compound	symmetry	functional	remark	mixing energy relative to Mg2ScAs2 and Zn2ScAs2 in the P-3m1 structure [meV/atom]
MgZn5Sc3As6	R3	HSE06 hybrid DFT	doubtful: it includes the strain energy of another functional's geometry	-0.029